Task: estimate the PBEsol result for a L12 NiFe3(111) slab (4.0 Å thick film).
Answer: mean distance to the closest neighbouring atom 2.455 angstrom, height difference between the highest and lowest nuclei in the film 2.109 angstrom and shortest interatomic distance d_min 2.454 angstrom

Task: estimate the SCAN result for a B6P(10-11) slab (R-3m, rhombohedral) (9.5 Å thick film).
Answer: workfunction 5.90 eV